Calculated properties

Task: estimate the DFT-PBE result for GaScO3 in R3c (-1.6% uniaxial strain along [11-20]).
Answer: average Poisson strain 0.571 %

Task: estimate the DFT-PBE result for CuLaNdO4 in I4mm (ε_[110] = -0.8%, uniaxial).
Answer: average Poisson strain 0.260 %

Q: What does DFT-r2SCAN give for Ge3Si5Sn2 in R3m (ε_[0001] = +1.2%, uniaxial)?
A: The average Poisson strain is -0.201 %.

Q: What does DFT-r2SCAN give for Ge3Ti3V2 in P6_3/mcm (ε_[0001] = -0.8%, uniaxial)?
A: The average Poisson strain is 0.085 %.

Q: What does DFT-PBE give for CdMgO4Zn2 in P3m1 (ε_[11-20] = +2%, uniaxial)?
A: The average Poisson strain is -0.698 %.

Q: What does DFT-PBEsol give for BiMn2O6Sc in R3 (ε_[0001] = +2.4%, uniaxial)?
A: The average Poisson strain is -0.582 %.

Q: What does DFT-PBEsol give for Cs6OCl4 in R-3c (-0.8% uniaxial strain along [11-20])?
A: The average Poisson strain is 0.206 %.

Q: What does DFT-PBE give for CoNi2Pt2Si4 in P3m1 (ε_[0001] = +1%, uniaxial)?
A: The average Poisson strain is -0.199 %.

Q: What does DFT-PBE give for Co3NiSi8 in I4/mmm (ε_[110] = -0.75%, uniaxial)?
A: The average Poisson strain is 0.241 %.

Task: estimate the DFT-PBE result for Co3IrSi4 in R3 (ε_[0001] = +1%, uniaxial).
Answer: average Poisson strain -0.308 %

Q: What does DFT-PBE give for Ge2MoSi2W in P4mm (ε_[110] = -0.5%, uniaxial)?
A: The average Poisson strain is 0.075 %.

Task: estimate the DFT-PBEsol result for CuAu-I ordered As2GaIn (ε_[110] = +1%, uniaxial).
Answer: average Poisson strain -0.343 %

Task: estimate the DFT-PBE result for tetragonal WSi2 in I4/mmm (-2.4% uniaxial strain along [001]).
Answer: average Poisson strain 0.434 %

Task: estimate the PBE+D3(BJ) result for Hf2SSe3 in P3m1 (ε_[11-20] = +1.2%, uniaxial).
Answer: average Poisson strain -0.217 %

Task: estimate the DFT-PBEsol result for C3Ta2Ti in P-3m1 (ε_[0001] = +1.5%, uniaxial).
Answer: average Poisson strain -0.359 %

Task: estimate the DFT (LDA) result for CuAu-ordered AlAs2Ga (ε_[001] = +1%, uniaxial).
Answer: average Poisson strain -0.320 %

Task: estimate the DFT-r2SCAN result for Al3C4Ta2 in P6_3/mmc (ε_[1-100] = +1%, uniaxial).
Answer: average Poisson strain -0.257 %

Q: What does DFT-PBE give for Al2NiRu in P4mm (ε_[001] = +1.5%, uniaxial)?
A: The average Poisson strain is -0.426 %.

Q: What does DFT-r2SCAN give for TiNbO4 in I-4m2 (-0.8% uniaxial strain along [110])?
A: The average Poisson strain is 0.345 %.

Task: estimate the PBE+D3(BJ) result for CoNiO4 in R-3m (ε_[11-20] = -1.5%, uniaxial).
Answer: average Poisson strain 0.398 %

Task: estimate the DFT-r2SCAN result for C3NbSi2 in I-4m2 (ε_[001] = -1%, uniaxial).
Answer: average Poisson strain 0.336 %

Task: estimate the DFT-PBEsol result for wurtzite CSi (ε_[11-20] = -1%, uniaxial).
Answer: average Poisson strain 0.145 %

Task: estimate the PBE+D3(BJ) result for Se in P3_121 (ε_[11-20] = -1%, uniaxial).
Answer: average Poisson strain 0.231 %

Task: estimate the DFT (LDA) result for InN2Sc in P4/mmm (ε_[001] = +0.5%, uniaxial).
Answer: average Poisson strain -0.131 %